Simulation summary

revPBE predicts that monoclinic tantalum chloride TaCl3 (C2/m, monoclinic) (remark: it relaxed far from the starting structure) has a m_spin(Ta) of 0.00 Bohr magnetons.